First-principles data

1. Mg-Ir-Sn compound MgIr2Sn2 [No. 164]: PET-OMat-S (machine-learned potential) single-crystal elastic constant C44 50.90 GPa, Voigt-Reuss-Hill Poisson ratio ν_VRH 0.309, polycrystalline longitudinal sound velocity 4.104 km/s, polycrystalline shear wave velocity 2.157 km/s, Debye temperature ΘD from the average sound velocity 267.5 K
2. HgZn4STe4 [No. 160]: PET-OMat-S (machine-learned potential) single-crystal elastic constant C44 16.56 GPa, Voigt-Reuss-Hill Poisson ratio ν_VRH 0.310, polycrystalline longitudinal sound velocity 3.431 km/s, polycrystalline shear wave velocity 1.800 km/s, Debye temperature ΘD from the average sound velocity 195.0 K
3. Ti6Bi2P [P-62m]: MACE-MPA-0 (machine-learned potential) single-crystal elastic constant C44 72.83 GPa, Voigt-Reuss-Hill Poisson ratio ν_VRH 0.285, polycrystalline longitudinal sound velocity 5.003 km/s, polycrystalline shear wave velocity 2.744 km/s, Debye temperature ΘD from the average sound velocity 347.5 K
4. Ti-Cu-Al compound Ti2Cu3Al [No. 194]: EAM (force field) single-crystal elastic constant C44 20.78 GPa, Voigt-Reuss-Hill Poisson ratio ν_VRH 0.362, polycrystalline longitudinal sound velocity 4.973 km/s, polycrystalline shear wave velocity 2.315 km/s, Debye temperature ΘD from the average sound velocity 319.1 K
5. Co-Pt-Cu compound Co4Pt5Cu [No. 123]: EAM (force field) single-crystal elastic constant C44 94.20 GPa, Voigt-Reuss-Hill Poisson ratio ν_VRH 0.371
6. Sc-Fe-Pt compound ScFe2Pt9 [No. 123]: PET-OMat-S (machine-learned potential) (remark: not the ground state) single-crystal elastic constant C44 109.4 GPa, Voigt-Reuss-Hill Poisson ratio ν_VRH 0.318
7. Rb4SSe [No. 166]: PET-MAD-S 1.6 (machine-learned potential) single-crystal elastic constant C44 8.19 GPa, Voigt-Reuss-Hill Poisson ratio ν_VRH 0.305, polycrystalline longitudinal sound velocity 2.899 km/s, polycrystalline shear wave velocity 1.537 km/s, Debye temperature ΘD from the average sound velocity 148.3 K
8. AlSiS3 [No. 162]: SevenNet-l3i5 (machine-learned potential) single-crystal elastic constant C44 31.37 GPa, maximum phonon frequency at Γ (simulation cell) 530.0 cm-1, Voigt-Reuss-Hill Poisson ratio ν_VRH 0.238, polycrystalline longitudinal sound velocity 6.635 km/s, polycrystalline shear wave velocity 3.889 km/s, Debye temperature ΘD from the average sound velocity 476.4 K
9. KInF3 [R-3]: PBEsol single-crystal elastic constant C44 6.80 GPa, Voigt-Reuss-Hill Poisson ratio ν_VRH 0.380, polycrystalline longitudinal sound velocity 3.451 km/s, polycrystalline shear wave velocity 1.517 km/s, Debye temperature ΘD from the average sound velocity 193.3 K
10. TiV2C2 [R-3m]: MACE-MPA-0 (machine-learned potential) single-crystal elastic constant C44 100.7 GPa, Voigt-Reuss-Hill Poisson ratio ν_VRH 0.290, polycrystalline longitudinal sound velocity 8.954 km/s, polycrystalline shear wave velocity 4.868 km/s, Debye temperature ΘD from the average sound velocity 734.7 K
11. VCr2Mn [F-43m]: PBEsol single-crystal elastic constant C44 96.12 GPa, largest local magnetic moment (spin contribution) 0.000 μB, Voigt-Reuss-Hill Poisson ratio ν_VRH 0.295, polycrystalline longitudinal sound velocity 7.527 km/s, polycrystalline shear wave velocity 4.056 km/s, Debye temperature ΘD from the average sound velocity 601.1 K
12. chalcopyrite AgAlSe2 [No. 122]: PBEsol single-crystal elastic constant C44 22.01 GPa, Voigt-Reuss-Hill Poisson ratio ν_VRH 0.369, polycrystalline longitudinal sound velocity 4.133 km/s, polycrystalline shear wave velocity 1.882 km/s, Debye temperature ΘD from the average sound velocity 218.7 K
13. Ti-Ta compound TiTa8 [No. 139]: PET-MAD-S 1.6 (machine-learned potential) single-crystal elastic constant C44 44.63 GPa, Voigt-Reuss-Hill Poisson ratio ν_VRH 0.399, polycrystalline longitudinal sound velocity 3.335 km/s, polycrystalline shear wave velocity 1.368 km/s, Debye temperature ΘD from the average sound velocity 175.8 K
14. Mo-Ir-Rh-Ga compound MoIr4Rh2Ga [No. 123]: PET-MAD-S 1.6 (machine-learned potential) single-crystal elastic constant C44 194.8 GPa, maximum phonon frequency at Γ (simulation cell) 212.7 cm-1, mixing enthalpy with respect to P4/mmm MoRh6Ga and P4/mmm MoIr6Ga -17.00 meV atom⁻¹, Voigt-Reuss-Hill Poisson ratio ν_VRH 0.268, polycrystalline longitudinal sound velocity 5.302 km/s, polycrystalline shear wave velocity 2.986 km/s
15. Al5P2Sb3 [No. 119]: SevenNet-l3i5 (machine-learned potential) single-crystal elastic constant C44 32.76 GPa, Voigt-Reuss-Hill Poisson ratio ν_VRH 0.309, empirically estimated Vickers hardness 3.990 GPa, polycrystalline longitudinal sound velocity 5.187 km/s, polycrystalline shear wave velocity 2.727 km/s, Debye temperature ΘD from the average sound velocity 305.4 K
16. Ba7GaBi2O2 [I4/mmm]: SevenNet-0 (machine-learned potential) single-crystal elastic constant C44 11.84 GPa, Voigt-Reuss-Hill Poisson ratio ν_VRH 0.354, polycrystalline longitudinal sound velocity 2.942 km/s, polycrystalline shear wave velocity 1.398 km/s, Debye temperature ΘD from the average sound velocity 140.5 K
17. NaAlSe2 [I-42d]: PBEsol single-crystal elastic constant C44 16.88 GPa
18. barium yttrium platinum phosphide (BaYPt2P2) [No. 164]: MACE-MPA-0 (machine-learned potential) single-crystal elastic constant C44 35.86 GPa, Voigt-Reuss-Hill Poisson ratio ν_VRH 0.310, polycrystalline longitudinal sound velocity 4.107 km/s, polycrystalline shear wave velocity 2.154 km/s, Debye temperature ΘD from the average sound velocity 257.5 K
19. tungsten manganese silicide (WMn2Si) [No. 65]: PET-OMat-S (machine-learned potential) single-crystal elastic constant C44 125.3 GPa, Voigt-Reuss-Hill Poisson ratio ν_VRH 0.298, polycrystalline longitudinal sound velocity 6.361 km/s, polycrystalline shear wave velocity 3.413 km/s, Debye temperature ΘD from the average sound velocity 492.6 K
20. Ca-Ag-Ga compound CaAg2Ga2 [No. 129]: SevenNet-0 (machine-learned potential) single-crystal elastic constant C44 7.22 GPa, Voigt-Reuss-Hill Poisson ratio ν_VRH 0.442
21. Pd-Ni-Pt compound Pd4NiPt4 [No. 139]: PET-OMat-S (machine-learned potential) single-crystal elastic constant C44 72.71 GPa, maximum phonon frequency at Γ (simulation cell) 189.5 cm-1, mixing enthalpy with respect to I4/mmm Pd4Ni5 and I4/mmm Pd4Pt5 -13.18 meV atom⁻¹, Voigt-Reuss-Hill Poisson ratio ν_VRH 0.378, polycrystalline longitudinal sound velocity 4.153 km/s, polycrystalline shear wave velocity 1.842 km/s
22. Ca2CuAl3 [P63/mmc]: SevenNet-l3i5 (machine-learned potential) single-crystal elastic constant C44 25.70 GPa, Voigt-Reuss-Hill Poisson ratio ν_VRH 0.305, polycrystalline longitudinal sound velocity 5.518 km/s, polycrystalline shear wave velocity 2.923 km/s, Debye temperature ΘD from the average sound velocity 356.2 K
23. scandium aluminum gallium oxide (ScAl2GaO6) [No. 146]: SevenNet-0 (machine-learned potential) single-crystal elastic constant C44 89.41 GPa, maximum phonon frequency at Γ (simulation cell) 670.7 cm-1, Voigt-Reuss-Hill Poisson ratio ν_VRH 0.300, polycrystalline longitudinal sound velocity 8.613 km/s, polycrystalline shear wave velocity 4.604 km/s, Debye temperature ΘD from the average sound velocity 714.5 K
24. Pd-Au-Cu compound Pd5AuCu2 [No. 139]: PET-OMAD-S (machine-learned potential) single-crystal elastic constant C44 74.78 GPa, Voigt-Reuss-Hill Poisson ratio ν_VRH 0.373